{"formula": "Ru2GeSi", "sg": "P2_1", "xc": "DFT (r2SCAN)", "unit-cell edge length a [angstrom]": 4.776, "lattice parameter b [angstrom]": 4.785, "c lattice constant [angstrom]": 4.794, "ρ [g/cm^3]": 9.181, "average nearest-neighbour interatomic distance [angstrom]": 2.413, "conventional unit cell angle β [°]": 90.99}
{"formula": "Ti5In2Bi", "sg": "I4/mmm", "case": "(100) face, 10.4 Å film", "xc": "DFT (PBEsol)", "surface energy γ [J m⁻²]": 1.4}
{"formula": "Au3Bi3In2", "sg": "Pmmm", "xc": "hybrid DFT (HSE06)", "electronic DOS in a window of about ±0.4 eV centered on the Fermi energy [states/eV per atom]": 0.403}
{"formula": "TiTaWAl", "sg": "F-43m", "case": "niobium replacing titanium, 1 in 8", "xc": "optB88-vdW", "remark": "doubtful", "electronic DOS in a window of about ±0.4 eV centered on the Fermi energy [states/eV per atom]": 0.786}
{"formula": "SnPt2S2Se4", "sg": "P3m1", "case": "neutral selenium vacancy (site 2 of 4), 36-atom cell", "xc": "r²SCAN+D3(BJ)-ATM", "theoretical E_LUMO − E_HOMO [eV]": 0.000}
{"formula": "Ag2PdF4", "case": "(010) film, about 9 Å thick (on the ordered crystal's own axes)", "xc": "HSEsol", "electron affinity χ [eV]": 4.2}
{"formula": "ScCoGe", "sg": "P-62m", "case": "(10-10) face, 16.5 Å film", "xc": "hybrid DFT (HSE06)", "theoretical band gap [eV]": 0.0}
{"formula": "Mn2Ge", "sg": "P63/mmc", "case": "Ni substituting for Ge, 1 in 12", "xc": "DFT (r2SCAN)", "electronic DOS in a window of about ±0.4 eV centered on the Fermi energy [states/eV per atom]": 0.601, "near-EF spin polarization [%]": -34.13, "net spin magnetic moment per cell [μ_B]": 82.17, "largest single-site spin moment (m_max) [μ_B]": 3.666}
{"formula": "TaNiGe", "sg": "Pnma", "case": "(100) face, 12.4 Å film", "xc": "DFT (PBEsol)", "surface energy γ [J m⁻²]": 2.9}
{"formula": "Ta5MoC5", "sg": "P1", "xc": "SOGGA", "theoretical band gap [eV]": 0.0}
{"formula": "RuGa2", "sg": "Fddd", "xc": "DFT (r2SCAN)", "mean atomic volume [Å³ per atom]": 14}
{"formula": "Ir4Cu3O12", "sg": "Im-3", "case": "neutral Cu vacancy, 38-atom cell, from the pure elements", "xc": "DFT (r2SCAN)", "E_form [eV]": 2.0}
{"formula": "Mg2SeTe", "sg": "P4/mmm", "case": "antimony replacing tellurium, 1 in 8", "xc": "hybrid DFT (HSE06)", "remark": "doubtful: it includes the strain energy of another functional's geometry", "ΔE_sub [eV]": 2.5}
{"formula": "Nb3Si2", "sg": "P4/mbm", "case": "(101) face, 10.8 Å film", "xc": "hybrid DFT (HSE06)", "electronic DOS in a window of about ±0.2 eV centered on the Fermi energy [states/eV per atom]": 0.391}
{"formula": "Ge6S3Se2Te", "sg": "Cm", "xc": "DFT (r2SCAN)", "theoretical largest energy gap near the Fermi level [eV]": 0.359, "theoretical E_LUMO − E_HOMO [eV]": 0.359}
{"formula": "LaY2Mn4Sn4", "sg": "Immm", "xc": "PET-OMat-S (machine-learned potential)", "formation energy per atom [eV/atom]": -0.3}
{"formula": "Ca2Cu2Sn", "sg": "C2/c", "xc": "OFR2", "electronic DOS in a window of about ±0.2 eV centered on the Fermi energy [states/eV per atom]": 0.335}
{"formula": "Sc2CuGa2", "sg": "C2/m", "case": "(010) face, 6.2 Å film", "xc": "hybrid DFT (HSE06)", "theoretical band gap [eV]": 0.0}
{"formula": "BaAg2Zn2", "sg": "I4/mmm", "case": "(100) face, 7.1 Å film", "xc": "r²SCAN+SOC", "surface energy γ [J m⁻²]": 0.7}
{"formula": "NaErCl4", "sg": "P2/c", "case": "(001) face, 6.8 Å film", "xc": "DFT (PBEsol)", "ionization potential [eV]": 7.4}
{"formula": "Ti2MnTe6", "sg": "C2/m", "case": "sheet, 2 layers", "xc": "HISS", "largest single-site spin moment (m_max) [μ_B]": 4.161}
{"formula": "Zr3Ni4Si4", "sg": "Immm", "case": "neutral interstitial silicon, 33-atom cell", "xc": "DFT (r2SCAN)", "electronic DOS in a window of about ±0.4 eV centered on the Fermi energy [states/eV per atom]": 0.406}
{"formula": "In2GeSTe2", "sg": "P3m1", "case": "(11-20) face, 4.1 Å film", "xc": "DFT (r2SCAN)", "ionization potential [eV]": 5.3}
{"formula": "BaMn2Bi2", "sg": "I4/mmm", "case": "(100) surface, 9.1 Å film", "xc": "hybrid DFT (HSE06)", "remark": "not the ground state", "magnetization M [μB/atom]": 1.9}
{"formula": "full-Heusler TiCo2Si", "xc": "hybrid DFT (HSE06)", "magnetization M [μB/atom]": 0.5, "observed": "saturation moment per atom = 0.49 μB (L2_1)"}
{"formula": "Ti3Mo3Al2", "sg": "R32", "case": "(10-10) surface, 10.2 Å film", "xc": "DFT (r2SCAN)", "electronic DOS in a window of about ±0.2 eV centered on the Fermi energy [states/eV per atom]": 0.962}
{"formula": "Mg5MnS6", "sg": "C2/m", "case": "neutral fluorine at an interstitial site, 36-atom cell, from the pure elements", "xc": "r²SCAN+rVV10", "E_form [eV]": -1.3}
{"formula": "Cu2SnBr6", "sg": "R-3", "case": "sheet, 1 layer", "xc": "rVV10", "formation energy per atom [eV/atom]": -0.6}
{"formula": "ZnSnPBi", "sg": "Cc", "xc": "DFT (PBEsol)", "formation energy per atom [eV/atom]": 0.0}
{"formula": "Y5SbBi4", "sg": "Immm", "case": "neutral H interstitial, 30-atom cell, from the pure elements", "xc": "r²SCAN+SOC", "remark": "doubtful: it includes the strain energy of another functional's geometry", "E_form [eV]": 0.8}
{"formula": "Cs2Al2P2S", "sg": "C2/m", "case": "(010) face, 7.9 Å film", "xc": "WC", "theoretical direct band gap [eV]": 1.711}
{"formula": "SrCuCo2F8", "sg": "Cmmm", "case": "(010) face, 3.6 Å film", "xc": "hybrid DFT (HSE06)", "theoretical band gap [eV]": 1.0}